Simulation summary

compound  case  method  remark  result
H$_{2}$* → 2 H* on Al/Ir-terminated IrAl(110)  -  harmonic transition-state theory on r2SCAN+rVV10//rev-vdW-DF2  the same calculation in rev-vdW-DF2 missed its lab check on barriers; it probably has a faster way to split; the saddle is mainly another motion than the bond's breaking  log10 of the forward rate coefficient in s⁻¹ at 200 °C 11.0; log10 of the forward rate coefficient in s⁻¹ at 300 °C 11.0; log10 of the forward rate coefficient in s⁻¹ at 400 °C 11.1; log10 of the reverse rate constant in s⁻¹ at 300 °C, per site at unit coverages 0.7; log₁₀ of the surface reaction probability per collision from the gas phase at 300 °C -0.6
the reaction SiH* → H* + Si* on Rh(111)  -  harmonic transition-state theory on RPBE//rev-vdW-DF2  the saddle is mainly another motion than the bond's breaking  log10 of the forward rate coefficient in s⁻¹ at 200 °C 6.8; log10 of the forward rate coefficient in s⁻¹ at 300 °C 7.9; log10 of the forward rate coefficient in s⁻¹ at 400 °C 8.7; log10 of the reverse rate constant in s⁻¹ at 300 °C, per site at unit coverages 7.5
reaction TiCpCl3* + H* → TiCl3* + CpH* on Al-terminated Al3Ti(110)  -  harmonic transition-state theory on RPBE//rev-vdW-DF2  the path may rise further; a lower minimum lies just before the saddle; only an estimate, as no saddle converged  log10 of the site-normalized forward rate constant in s⁻¹ at unit coverages, 200 °C 7.4; log10 of the site-normalized forward rate constant in s⁻¹ at unit coverages, 300 °C 8.1; log10 of the site-normalized forward rate constant in s⁻¹ at unit coverages, 400 °C 8.6
*Mo(NH$_{2}$)(CO)$_{3}$ → *Mo(NH$_{2}$)(CO)$_{2}$ + *CO on β-Mo$_{2}$N(001) (Mo/N-terminated)  -  harmonic transition-state theory on RPBE//rev-vdW-DF2  -  log10 of the forward rate coefficient in s⁻¹ at 200 °C 9.2; log10 of the forward rate coefficient in s⁻¹ at 300 °C 9.8; log10 of the forward rate coefficient in s⁻¹ at 400 °C 10.2
the reaction Mo(PhEt)2* → Mo(cyclo[C(CHCH3)CHCHCHCHCH])(PhEt)* + H* on Mo(110) precovered with 4.6 O per nm²  1.75 nm² cell, PhEt: ethylbenzene  harmonic transition-state theory on optB88-vdW//rev-vdW-DF2  the same calculation in rev-vdW-DF2 missed its lab check on clean surfaces' barriers; may be too fast, as any rise to the separated fragments isn't counted  log10 of the forward rate coefficient in s⁻¹ at 200 °C 10.8; log10 of the forward rate coefficient in s⁻¹ at 300 °C 11.2; log10 of the forward rate coefficient in s⁻¹ at 400 °C 11.5
the reaction AlH3Cl* + TaCl4* → TaHCl4* + AlH2Cl* on Al-terminated Al3Ta(110)  -  harmonic transition-state theory on r2SCAN+rVV10//rev-vdW-DF2  the same calculation in rev-vdW-DF2 missed its lab check on barriers; the program warned about an electronic state; a lower path, on which other bonds change too, may exist  log10 of the site-normalized forward rate constant in s⁻¹ at unit coverages, 200 °C 2.2; log10 of the site-normalized forward rate constant in s⁻¹ at unit coverages, 300 °C 4.1; log10 of the site-normalized forward rate constant in s⁻¹ at unit coverages, 400 °C 5.5
bond-breaking step that turns adsorbed CH$_{2}$C(N)NH$_{2}$ into adsorbed CH$_{2}$C(N)NH plus hydrogen adatom on Ni/Si-terminated NiSi(111)  -  harmonic transition-state theory on RPBE//rev-vdW-DF2  the surface itself rearranges  log10 of the forward rate coefficient in s⁻¹ at 200 °C 0.5; log10 of the forward rate coefficient in s⁻¹ at 300 °C 2.5; log10 of the forward rate coefficient in s⁻¹ at 400 °C 4.0; log10 of the reverse rate constant in s⁻¹ at 300 °C, per site at unit coverages 0.1
the reaction Me-amd* + H2O* → HMe-amd* + OH* on Ir(111)  HMe-amd: N,N'-dimethylacetamidine, Me-amd: N,N'-dimethylacetamidinate  harmonic transition-state theory on rev-vdW-DF2  this method missed its lab check on barriers  log10 of the site-normalized forward rate constant in s⁻¹ at unit coverages, 200 °C 6.2; log10 of the site-normalized forward rate constant in s⁻¹ at unit coverages, 300 °C 6.9; log10 of the site-normalized forward rate constant in s⁻¹ at unit coverages, 400 °C 7.4
the reaction CH4* → CH3* + H* on Si-terminated Mo3Si(110)  -  harmonic transition-state theory on optB88-vdW//rev-vdW-DF2  the same calculation in rev-vdW-DF2 missed its lab check on barriers; the barrier may be too low, as DFT didn't follow the whole path  log10 of the forward rate coefficient in s⁻¹ at 200 °C -0.9; log10 of the forward rate coefficient in s⁻¹ at 300 °C 0.9; log10 of the forward rate coefficient in s⁻¹ at 400 °C 2.2; log10 of the reverse rate constant in s⁻¹ at 300 °C, per site at unit coverages 5.3; log₁₀ of the surface reaction probability per collision from the gas phase at 300 °C -10.0
bond-breaking step that turns adsorbed Ti(NH)I into adsorbed TiNI plus hydrogen adatom on N/Ti-terminated TiN(100)  -  harmonic transition-state theory on r2SCAN+rVV10//rev-vdW-DF2  the same calculation in rev-vdW-DF2 missed its lab check on barriers; the barrier may be too low, as DFT didn't follow the whole path  log10 of the forward rate coefficient in s⁻¹ at 200 °C 3.2; log10 of the forward rate coefficient in s⁻¹ at 300 °C 4.8; log10 of the forward rate coefficient in s⁻¹ at 400 °C 5.9; log10 of the reverse rate constant in s⁻¹ at 300 °C, per site at unit coverages 10.8
the reaction cyclo[C(CH2CH3)(SiCl2)CHCHCHCH]* → cyclo[C(CH2CH3)(SiCl)CHCHCHCH]* + Cl* on Si-terminated NiSi2(111)  -  harmonic transition-state theory on r2SCAN+rVV10//rev-vdW-DF2  the same calculation in rev-vdW-DF2 missed its lab check on barriers  log10 of the forward rate coefficient in s⁻¹ at 200 °C 3.4; log10 of the forward rate coefficient in s⁻¹ at 300 °C 5.1; log10 of the forward rate coefficient in s⁻¹ at 400 °C 6.2; log10 of the reverse rate constant in s⁻¹ at 300 °C, per site at unit coverages 1.7
bond cleavage in Ta(NH$_{3}$)F$_{3}$* yielding Ta(NH$_{2}$)F$_{3}$* + H* on ε-TaN(10-11) terminated by N atoms  -  harmonic transition-state theory on rev-vdW-DF2  this method missed its lab check on barriers  log10 of the forward rate coefficient in s⁻¹ at 200 °C 6.5; log10 of the forward rate coefficient in s⁻¹ at 300 °C 7.6; log10 of the forward rate coefficient in s⁻¹ at 400 °C 8.4; log10 of the reverse rate constant in s⁻¹ at 300 °C, per site at unit coverages -6.5
bond-breaking step that turns adsorbed Al(CH$_{3}$)$_{3}$I into adsorbed Al(CH$_{3}$)$_{3}$ plus iodine adatom on Al/Sc-terminated Al$_{3}$Sc(111)  -  harmonic transition-state theory on r2SCAN+rVV10//rev-vdW-DF2  the same calculation in rev-vdW-DF2 missed its lab check on barriers; an adsorbate has partly split  log10 of the forward rate coefficient in s⁻¹ at 200 °C 11.1; log10 of the forward rate coefficient in s⁻¹ at 300 °C 11.2; log10 of the forward rate coefficient in s⁻¹ at 400 °C 11.3
cyclo[C(CH$_{2}$CH)CH(O)CHCHCHCH]_ads → cyclo[C(CHCH)CH(O)CHCHCHCH]_ads + H_ads at the ruthenium (10-11) surface  -  harmonic transition-state theory on optB88-vdW//rev-vdW-DF2  the same calculation in rev-vdW-DF2 missed its lab check on barriers  log10 of the forward rate coefficient in s⁻¹ at 200 °C 9.9; log10 of the forward rate coefficient in s⁻¹ at 300 °C 10.5; log10 of the forward rate coefficient in s⁻¹ at 400 °C 10.9; log10 of the reverse rate constant in s⁻¹ at 300 °C, per site at unit coverages 5.1
the reaction CCO* → C2* + O* on Ni(111)  -  harmonic transition-state theory on r2SCAN+rVV10//rev-vdW-DF2  the same calculation in rev-vdW-DF2 missed its lab check on barriers  log10 of the forward rate coefficient in s⁻¹ at 200 °C -10.6; log10 of the forward rate coefficient in s⁻¹ at 300 °C -6.7; log10 of the forward rate coefficient in s⁻¹ at 400 °C -3.9; log10 of the reverse rate constant in s⁻¹ at 300 °C, per site at unit coverages -3.5
adsorbed WO$_{2}$Cl$_{2}$ + adsorbed H → adsorbed WO$_{2}$Cl + adsorbed HCl on Si-terminated tetragonal WSi$_{2}$(112)  -  harmonic transition-state theory on optB88-vdW//rev-vdW-DF2  the same calculation in rev-vdW-DF2 missed its lab check on barriers  log10 of the site-normalized forward rate constant in s⁻¹ at unit coverages, 200 °C -6.5; log10 of the site-normalized forward rate constant in s⁻¹ at unit coverages, 300 °C -3.1; log10 of the site-normalized forward rate constant in s⁻¹ at unit coverages, 400 °C -0.7; log10 of the reverse rate constant in s⁻¹ at 300 °C, per site at unit coverages 4.8